Simulation summary

According to LDA, Zr₃MoN₄ (Cmmm, orthorhombic) has a density of electronic states g(E) within roughly 0.2 eV on either side of the Fermi level of 0.318 states/eV per atom.
According to GGA-PBEsol, Sn5Ge3 (Cm) has a density of electronic states g(E) within roughly 0.2 eV on either side of the Fermi level of 0.072 states/eV per atom.